r2SCAN molecular dynamics gives one impact of a neutral 25 eV Ar atom on hydroxylated monoclinic HfO2(001), with 7.6 bridging OH per nm², after adding 7.6 HF per nm² (θ = 0° from the surface normal, impact parameter b = 1.80 Å (H, height 0.1 Å) and 0.96 Å (F, depth 0.9 Å), T_slab = 0 K, depth = 0 at the topmost host atom, negative above) (remark: one trajectory, not a mean) a distance from the projectile to its nearest atom (at 1.2 fs) of 2.97 Å, a distance from the projectile to its nearest atom (at 7.1 fs) of 2.48 Å, a distance from the projectile to its nearest atom (at 13 fs) of 2.10 Å, a distance from the projectile to its nearest atom (at 19 fs) of 1.83 Å, a distance from the projectile to its nearest atom (at 22.8 fs) of 1.68 Å and a distance from the projectile to its nearest atom (at 27.1 fs) of 1.76 Å. r2SCAN molecular dynamics gives one impact of a neutral 25 eV H atom on pristine Mo(110) (normally incident, aimed 0.87 Å from a top-layer Mo atom and 0.84 Å from one 2.1 Å deep, substrate temperature 0 K, depths relative to the highest substrate atom, negative above it) (remark: one trajectory, not a mean; leaves out the loss to the electrons, which may be larger) a distance from the projectile to its nearest atom (at 0.1 fs) of 2.85 Å, a distance from the projectile to its nearest atom (at 1 fs) of 2.25 Å, a distance from the projectile to its nearest atom (at 1.9 fs) of 1.69 Å, a distance from the projectile to its nearest atom (at 2.8 fs) of 1.20 Å, a distance from the projectile to its nearest atom (at 3.8 fs) of 1.08 Å and a distance from the projectile to its nearest atom (at 4.7 fs) of 1.48 Å. r2SCAN molecular dynamics predicts that one impact of a neutral 5 eV O atom on a-Si3N4 with F and NH after structural rearrangement (normal incidence aimed 1.77 Å from H and 1.30 Å from N, the first 0.7 Å above the top and the second at the top, slab at 0 K, host's highest atom as depth zero with negative values above it) (remark: one trajectory, not a mean; a learned potential made the glass) has a distance from the projectile to its nearest atom (at 44.6 fs) of 1.45 Å, a distance from the projectile to its nearest atom (at 60.2 fs) of 1.55 Å, a distance from the projectile to its nearest atom (at 86.2 fs) of 1.66 Å, a distance from the projectile to its nearest atom (at 125.1 fs) of 1.54 Å, a distance from the projectile to its nearest atom (at 190.5 fs) of 1.44 Å and a distance from the projectile to its nearest atom (at 231.2 fs) of 1.63 Å. r2SCAN molecular dynamics predicts that one impact of a neutral 25 eV Kr atom on chlorine-terminated Si0.5Ge0.5 (100) in the 2×1 reconstruction with singly capped dimer atoms (normal incidence aimed 0.53 Å from Cl and 1.22 Å from Ge, the first 2.0 Å above the top and the second at the top, slab at 0 K, host's highest atom as depth zero with negative values above it) (remark: one trajectory, not a mean) has a distance from the projectile to its nearest atom (at 1.3 fs) of 3.79 Å, a distance from the projectile to its nearest atom (at 9.8 fs) of 3.15 Å, a distance from the projectile to its nearest atom (at 18.5 fs) of 2.52 Å, a distance from the projectile to its nearest atom (at 27.5 fs) of 1.98 Å, a distance from the projectile to its nearest atom (at 33.7 fs) of 1.83 Å and a distance from the projectile to its nearest atom (at 41.1 fs) of 1.96 Å. r2SCAN molecular dynamics predicts that one impact of a neutral 50 eV Ar atom on pristine Cu(100) (normally incident, aimed 0.95 Å from one top-layer Cu atom and 1.75 Å from another, substrate temperature 0 K, depths relative to the highest substrate atom, negative above it) (remark: one trajectory, not a mean) has a distance from the projectile to its nearest atom (at 22.8 fs) of 1.39 Å, a distance from the projectile to its nearest atom (at 29.3 fs) of 1.57 Å, a distance from the projectile to its nearest atom (at 103.9 fs) of 2.72 Å, a distance from the projectile to its nearest atom (at 185.5 fs) of 3.23 Å, a distance from the projectile to its nearest atom (at 242.4 fs) of 3.24 Å and a distance from the projectile to its nearest atom (at 327.8 fs) of 4.17 Å. r2SCAN molecular dynamics gives one impact of a neutral 25 eV Ar atom on initially bare TiN(100), after 11.2 exchanges per nm² of N for 2 O (incident along the normal, aimed at a point 0.1 Å from the highest Ti atom, on a line that passes 0.10 Å from Ti at the top and 1.69 Å from O 0.4 Å above the top, slab at 0 K, depths below the host's highest atom, negative above it) (remark: one trajectory, not a mean) a distance from the projectile to its nearest atom (at 46.7 fs) of 2.63 Å, a distance from the projectile to its nearest atom (at 63.4 fs) of 3.08 Å, a distance from the projectile to its nearest atom (at 81.5 fs) of 3.47 Å and a distance from the projectile to its nearest atom (at 98.3 fs) of 3.91 Å.